Calculated properties

Calculations on ScFeC2 (Amm2) (+0.8% biaxial strain in the (001) plane) with r²SCAN yield a calculated Eg of 0.00 eV. Calculations on V2TaGe2 (P4/mbm, #127) (+2% uniaxial strain along [100]) with GGA-PBEsol yield a calculated Eg of 0.00 eV.